At the HSE06 hybrid DFT level, the Gd₂Cu(SO₄)₂(TeO₃)₂(010) surface in P1̄, triclinic (outermost layer O, subsurface O and GdSO₂Te, from the bulk band edges) shows an ionization potential of 8.30 eV.

According to HSE06 hybrid DFT, the YNb₃S₆(101̄1) surface in P6₃/mcm, hexagonal (outermost layer S, subsurface S, Nb and S, from the bulk band edges) has an ionization potential of 4.82 eV.